Simulation summary

BiPSe4 [Cmcm, no. 63] | r²SCAN | formation enthalpy -0.13 eV atom⁻¹
Co2IrRu [C2/m, no. 12] | GGA-PBE | formation enthalpy 0.10 eV atom⁻¹
Sn4S4SeTe3 [Pm] | PET-MAD-S 1.6 (machine-learned potential) (remark: doubtful: it includes the strain energy of another functional's geometry) | formation enthalpy -0.13 eV atom⁻¹
Be4CdSSe4 [Imm2, no. 44] | PBE+SOC (remark: doubtful: it includes the strain energy of another functional's geometry) | formation enthalpy -0.73 eV atom⁻¹
Ta6CP5 [P2/m, no. 10] | GGA-PBEsol | formation enthalpy -0.54 eV atom⁻¹
GaCu3Ag3Sb [R3m, no. 160] | PET-OMat-S (machine-learned potential) | formation enthalpy 0.12 eV atom⁻¹
SnGe6C [P3m1, no. 156] | PET-OMat-S (machine-learned potential) | formation enthalpy 0.26 eV atom⁻¹
A15 vanadium-gallium | GGA-PBEsol (remark: doubtful: it includes the strain energy of another functional's geometry) | formation enthalpy -0.19 eV atom⁻¹
niobium diarsenide [C2/m, no. 12] | r²SCAN | formation enthalpy -0.62 eV atom⁻¹
Ta2NbCo9 [P-3m1] | GGA-PBE | formation enthalpy -0.22 eV atom⁻¹
HgCdS2 [R3m, no. 160] | PBE+D3(BJ) (remark: doubtful: it includes the strain energy of another functional's geometry) | formation enthalpy -0.44 eV atom⁻¹
Al2SbAs [P-4m2, no. 115] | r²SCAN | formation enthalpy -0.41 eV atom⁻¹
Al2FeRu [P4/mmm, no. 123] | optB86b-vdW (remark: doubtful: it includes the strain energy of another functional's geometry) | formation enthalpy -0.48 eV atom⁻¹
AgCsH4SO5 [Cm, no. 8] | r²SCAN (remark: doubtful: it includes the strain energy of another functional's geometry) | formation enthalpy -1.18 eV atom⁻¹
TiZr2HfO8 [C222, no. 21] | LDA (remark: doubtful: it includes the strain energy of another functional's geometry) | formation enthalpy -3.70 eV atom⁻¹
CrAuC2O6 [R-3, no. 148] | WC (remark: doubtful: it includes the strain energy of another functional's geometry) | formation enthalpy -1.17 eV atom⁻¹
RuNi3GeSi3 [Pm] | PET-OMat-S (machine-learned potential) | formation enthalpy -0.45 eV atom⁻¹
Sn2GeC [I212121, no. 24] | GGA-PBEsol | formation enthalpy 0.54 eV atom⁻¹
SnCdSe2 [P4/nmm, no. 129] | SevenNet-0 (machine-learned potential) (remark: doubtful: it includes the strain energy of another functional's geometry) | formation enthalpy -0.30 eV atom⁻¹
Pt2NiCu9 [P4/mmm] | MACE-MPA-0 (machine-learned potential) | formation enthalpy -0.09 eV atom⁻¹
VSi5C5Sn [Cm, no. 8] | GGA-PBEsol | formation enthalpy 0.19 eV atom⁻¹
Ti3NbO8 [C2/m, no. 12] | revPBE | formation enthalpy -2.83 eV atom⁻¹
TaMoS4 [P-6m2] | LDA (remark: doubtful: it includes the strain energy of another functional's geometry) | formation enthalpy -1.24 eV atom⁻¹
indium oxide [P-4m2, no. 115] | GGA-PBEsol | formation enthalpy -1.29 eV atom⁻¹; vs measured: In2O3 (Ia-3): formation enthalpy = -930.9 kJ/mol (298 K)
Ti2PbSrO6 [P4/mmm, no. 123] | GGA-PBE (remark: doubtful: it includes the strain energy of another functional's geometry) | formation enthalpy -2.68 eV atom⁻¹
Sn2PdAg5 [Pmm2, no. 25] | PET-OMat-S (machine-learned potential) | formation enthalpy -0.11 eV atom⁻¹
Mn3Cu9La2P7 [Pm, no. 6] | GGA-PBE | formation enthalpy -0.47 eV atom⁻¹
Ru2BiTiO6 [R3, no. 146] | MACE-MPA-0 (machine-learned potential) | formation enthalpy -1.54 eV atom⁻¹
Al2In4P5As [Pmm2, no. 25] | r²SCAN | formation enthalpy -0.48 eV atom⁻¹
VTi3C2N2 [R3m, no. 160] | r²SCAN | formation enthalpy -1.37 eV atom⁻¹
Ga2In2As3P [P3m1, no. 156] | GGA-PBEsol | formation enthalpy -0.23 eV atom⁻¹
LiAg3Cl4 [C2/m] | GGA-PBE | formation enthalpy -0.78 eV atom⁻¹